First-principles data

compound	symmetry	case	functional	result
PRuSr	P4/nmm	-	r²SCAN	formation energy -0.96 eV/atom
GeSi5C2	P3m1	-	LDA	volume 14.4 Å³/atom
Ba₆S₅Te	C2/m	+2.25% shear strain between [001] and [010]	PBEsol	static dielectric constant 15.9
MgHf2Ti	P4/mmm	-	LDA	density of states within about 0.2 eV of the Fermi level 0.895 states/eV per atom; mean Fermi velocity 2.948 10⁵ m/s